Computed values

r²SCAN+rVV10 gives tetragonal Ta5Si3(110)/trigonal La2O3(0001) (remark: this method failed a lab check: work of separation) a work of separation W_sep of 2.20 J/m^2. r²SCAN+rVV10 predicts that orthorhombic YSi(001)/B1 HoS(100) has a work of separation W_sep of 1.33 J/m^2, a shortest interatomic distance across the interface of 2.82 Å and a contact potential difference (CPD) of 0.751 eV.